Computed values

Eu2Ag2Al in Immm by DFT (PBEsol) → ΔH_f -0.34 eV/atom
Ga2Al3PSb4 in R3m, +4.5% shear strain between [0001] and [11-20] by M06 → calculated minimum direct band gap 1.105 eV